Computed values

wurtzite aluminium antimonide by r2SCAN -> theoretical Eg 1.38 eV [observed: AlSb (F-43m): band gap 1.65 eV (indirect)]
HgPbSe₂ (space group R-3m), under 1 GPa by r2SCAN -> average volume per atom 26.0 Å3/atom
Al₆PtNi (space group P-6m2) by PBEsol -> density of states N(E) averaged over approximately EF ± 0.2 eV 0.490 states/eV per atom
SnZnPb₄Te₆ (space group P-3m1) by PBE -> theoretical min. direct gap 0.495 eV
Al₅InSb₆ (space group P31m), +2.4% biaxial strain parallel to (10-10), zero out-of-plane strain by AM05 -> electron band mass 0.05 m_e
Mn₅Eu₂B₄ (space group Fmmm) by PBE+U -> lattice parameter a 5.325 Å, cell length b 9.904 Å, c-axis length 11.05 Å
ZnScInO₄ (space group R3m) by PET-OMat-S (machine-learned potential) -> average volume per atom 13.1 Å3/atom
Nb3Co3Ge2Si (space group P-62m), -3% biaxial strain in the (10-10) plane by PBEsol -> average volume per atom 13.1 Å3/atom